At the hybrid DFT (HSE06) level, GaAl₅As₄Sb₂ (No. 156) shows a theoretical band gap E_g of 0.58 eV.
According to DFT-PBEsol, Co₂NiCu₂ (No. 12) (-1% uniaxial strain along [010]) has a V/N of 10.7 Å³ per atom.
At the PET-OMat-S (machine-learned potential) level, Ta₅W₄ (No. 164) shows a softest optical mode frequency at q = 0 (negative if unstable) of 89.23 cm^-1.
At the DFT (r2SCAN) level, MnFe₂Co₄Pt₂ (No. 156) (remark: doubtful: it includes the strain energy of another functional's geometry) shows a formation enthalpy of 0.01 eV per atom.
According to MACE-MPA-0 (machine-learned potential), TaCoNiAl₅ (No. 25) has a K_0 of 147 GPa.
At the r2SCAN+SOC level, Be8HfNb3 (Fmmm) shows a V/N of 11.9 Å³ per atom.
At the hybrid DFT (HSE06) level, NaSbV4O12 (P-1) (+3% biaxial strain in the (001) plane) shows a theoretical band gap E_g of 2.54 eV.
At the DFT-PBEsol level, Ti₃V₂C₃N₂ (No. 139) shows a softest optical mode frequency at q = 0 (negative if unstable) of 166.8 cm^-1.
According to DFT-PBEsol, BaCa₂InO₄F (No. 140) has an electron band mass of 0.45 m_0.
At the optB88-vdW+SOC level, Hf₂TaV₃C₄ (No. 164) shows an average DOS within approximately ±0.2 eV of the Fermi level of 0.510 states/eV per atom, a largest on-site spin moment of 0.811 Bohr magnetons and a maximum absolute local orbital moment of 0.003 Bohr magnetons.
According to GFN1-xTB (tight binding), Ti₃NiS₆ (No. 148) (-0.8% biaxial strain in the (0001) plane) (remark: doubtful: it relaxed to a cell whose proportions differ from the given one's by over 8%) has an E_strain of 0.247 meV/atom and a mean in-plane normal stress in the tension-positive convention of -0.815 GPa.
According to PET-OMat-S (machine-learned potential), SrCaNI (R-3m) has a K_0 of 45 GPa.